Computed values

Q: What does DFT-r2SCAN give for Ir3FeRb2As4 (space group C222)?
A: The mean distance from Fe to its 4 nearest neighbours is 2.330 Å.